First-principles data

isolated Co adatom on Co(0001) with 0.25 ML of Ta substituted into the surface layer; RPBE (remark: the same calculation in r2SCAN+rVV10 missed its lab check on metal adatoms; the added element's arrangement is assumed); adsorption energy referenced to the isolated gas-phase atom (negative if bound): -3.936 eV
a single Ir adatom on 4H-SiC(0001), with one H on each top Si atom; DFT (PBEsol) (remark: the same calculation in r2SCAN+rVV10 missed its lab check on metal adatoms; the adatom is metastable, as it's lower once it enters or rearranges the surface; it has partly or wholly broken a bond of the surface); adsorption energy referenced to the isolated gas-phase atom (negative if bound): -5.223 eV
single Ru adatom on Cu(100) with 0.25 ML Cr substituted into the top layer; DFT (PBEsol) (remark: the same calculation in r2SCAN+rVV10 missed its lab check on metal adatoms; a lower site may have been missed; functionals disagree on its spin; the added element's arrangement is assumed); adsorption energy referenced to the isolated gas-phase atom (negative if bound): -5.753 eV
single Mo adatom on clean tetragonal W2N(001) (β-Mo2N structure); r2SCAN+rVV10 (remark: this method missed its lab check on metal adatoms; the adatom is metastable, as it's lower once it enters or rearranges the surface; the slab's magnetism may be an artefact; the surface is metastable, as it has a lower form); adsorption energy referenced to the isolated gas-phase atom (negative if bound): -4.172 eV
Mo monomer on Mo(110); r2SCAN+rVV10 (remark: this method missed its lab check on metal adatoms); adsorption energy referenced to the isolated gas-phase atom (negative if bound): -4.819 eV
single Mo adatom on the Mo/Ru(0001) surface alloy with 25% Mo in the top layer; RPBE (remark: the same calculation in r2SCAN+rVV10 missed its lab check on metal adatoms; the added element's arrangement is assumed); adsorption energy referenced to the isolated gas-phase atom (negative if bound): -4.928 eV
single Al self-adatom on Al(111) under 3% biaxial compression; r2SCAN+rVV10 (remark: this method missed its lab check on metal adatoms); adsorption energy referenced to the isolated gas-phase atom (negative if bound): -2.594 eV
isolated Cu adatom on single-layer WSe2; r2SCAN+rVV10 (remark: this method missed its lab check on metal adatoms); adsorption energy referenced to the isolated gas-phase atom (negative if bound): -1.320 eV